DFT results

compound, system, method, isotropic ¹¹B hyperfine coupling constant [MHz], ¹¹B anisotropic hyperfine constant b (A∥ = a + 2b) [MHz], ¹¹B nuclear quadrupole coupling eQV_zz/h [MHz], spin-up minus spin-down electron count in the atom's Voronoi cell [electrons]
c-boron nitride, "Cr incorporated on the B sublattice (Cr_B), charge -1, spin 2, about Cs symmetry, nucleus: B with 4 N at 1.49 to 1.59 Å, 2.6 Å from the atom with the most spin, mean of 4 alike", PBEsol on HSE06 geometries, 2.90, 1.16, -0.53, 0.030